We ran BEEF-vdW on Sr<sub>4</sub>CdCuP<sub>2</sub>As<sub>2</sub> (Cm) (remark: doubtful: it includes the strain energy of another functional's geometry) and found that its mixing enthalpy with respect to Cmc21 Sr<sub>2</sub>CuPAs and Cmc21 Sr<sub>2</sub>CdPAs is 8.148 meV atom⁻¹.